Calculations on Pm-3n Mo3Ga(111) on P-3m1 TiS2(0001) with r2SCAN+rVV10 yield a shortest interfacial contact distance of 2.42 Å and an interfacial dipole of -1.82 eV.
With r2SCAN+rVV10, we obtain for a Rh(100) (Fm-3m)/C(100) (Fd-3m) stack a shortest interfacial contact distance of 1.85 Å.
Calculations on a film of Nb on BP(110) with r2SCAN yield an interfacial energy σ of 0.442 J/m^2.
With r2SCAN+rVV10, we obtain for a Fe4N(100) (Pm-3m)/NdSF(001) (P4/nmm) stack a shortest interfacial contact distance of 2.42 Å and an interfacial dipole of -0.706 eV.
With r2SCAN with HSE06 band edges, we obtain for a film of Pd on GaAs(100) (remark: this method failed a lab check: a barrier's change between two contacts on one III–V crystal; this method failed a lab check: a barrier's change between two nitrides or other such compounds on Si or Ge) a Φ_Bn of 0.718 eV and a Φ_Bp of 0.508 eV. When Pd on GaAs is measured, the Schottky barrier for electrons is 0.91 eV (single crystal, (100) face, n-type, I-V) and the Schottky barrier for holes is 0.5 eV (p-type, I-V).
With r2SCAN+rVV10 with HSE06 band edges, we obtain for Fm-3m Cs2TeCl6(111) on Fd-3m Si(111) a VBM of Cs2TeCl6 relative to Si of -1.94 eV and a CBM of Cs2TeCl6 relative to Si of 0.138 eV.
With r2SCAN with HSE06 band edges, we obtain for a film of Hf on InGaP2(001) (remark: this method failed a lab check: a barrier's change between two contacts on one III–V crystal; this method failed a lab check: a barrier's change between two nitrides or other such compounds on Si or Ge) a Φ_Bn of 0.795 eV and a Φ_Bp of 0.939 eV.
With r2SCAN+rVV10 with HSE06 band edges, we obtain for a MgGeAs2(100) (I-42d)/Rb2TeCl6(111) (Fm-3m) junction a VBM of MgGeAs2 relative to Rb2TeCl6 of 1.38 eV and a CBM of MgGeAs2 relative to Rb2TeCl6 of -0.180 eV.
With r2SCAN+rVV10, we obtain for Pm-3m SrTiO3(100) on Cmcm Sr2Ta2O7(010), fit 2 a separation work of 1.39 J/m^2, a shortest interfacial contact distance of 2.15 Å and an interfacial dipole of 0.646 eV.
With r2SCAN+rVV10, we obtain for a TmAu(111) (Pm-3m)/Ni(111) (Fm-3m) stack a separation work of 3.13 J/m^2, a shortest interfacial contact distance of 2.56 Å and a work function difference (TmAu minus Ni) of -1.27 eV.
Calculations on a Nb3S4(10-10) (P63/m)/Cu6Sn5(110) (C2/c) stack with r2SCAN+rVV10 yield a separation work of 1.56 J/m^2, a shortest interfacial contact distance of 2.25 Å and a work function difference (Nb3S4 minus Cu6Sn5) of -0.768 eV.
With r2SCAN+rVV10, we obtain for an IrO2(110) (P42/mnm)/ZnIn2Te4(100) (I-4) stack (remark: this method failed a lab check: work of separation) a separation work of 1.38 J/m^2.